According to DFT-r2SCAN, the lithium magnesium neptunium selenide Li2MgNpSe4 [P2/m] has a main component V_zz of the EFG tensor at Mg of 0.195 ×10²¹ V/m², an EFG asymmetry parameter η at the Mg site of 0.90, an absolute value of eQV_zz/h at the magnesium nucleus of 0.938 MHz and a highest NQR transition frequency for Mg of 0.252 MHz.